{"formula": "gas-phase reaction CaH2 → CaH + H", "xc": "PBE0-D3(BJ)", "Ca-H distance to the leaving ligand in the reactant [Å]": 2.018, "total Wiberg-Mayer bond order to the leaving ligand": 0.49, "relaxed force constant of the bond that breaks [N/m]": 93, "Bader charge on the leaving ligand in the reactant [e]": -0.77, "electronic dissociation energy to unrelaxed fragments [kJ/mol]": 243}